MoNi5 (space group F-43m), V substituting for Mo, 25% V / PBEsol / N(E) within ~0.4 eV of E$_F$ 0.997 states/eV per atom
tetragonal La$_2$Au$_4$Ga$_3$Sb (space group P-4m2), Ga$_{La}^{0}$, 30 atoms per supercell / r²SCAN+SOC / N(E) within ~0.4 eV of E$_F$ 0.427 states/eV per atom
tetragonal SrNi$_2$Si$_2$N (space group I4/mmm), V$_{Ni}^{0}$, 30 atoms per supercell / r²SCAN / N(E) within ~0.4 eV of E$_F$ 0.321 states/eV per atom
L12 Ni$_3$Si, Au$_{Si}$, 1 out of 8 / MS0 / N(E) within ~0.4 eV of E$_F$ 0.759 states/eV per atom
orthorhombic SrHgSn (space group Cmc2$_1$), V$_{Hg}^{0}$, 24 atoms per supercell / r²SCAN / N(E) within ~0.4 eV of E$_F$ 0.319 states/eV per atom
tetragonal TaSiGe$_2$ (space group P-4m2) / PBEsol / N(E) within ~0.4 eV of E$_F$ 0.729 states/eV per atom
orthorhombic La$_2$Au$_4$Ga$_3$Si (space group C222) / r²SCAN+D4+SOC / N(E) within ~0.4 eV of E$_F$ 0.458 states/eV per atom
monoclinic Hf$_2$Zr$_5$NbN$_8$ (space group P2/m), Zr$_{Hf}^{0}$, 32 atoms per supercell / r²SCAN / N(E) within ~0.4 eV of E$_F$ 0.309 states/eV per atom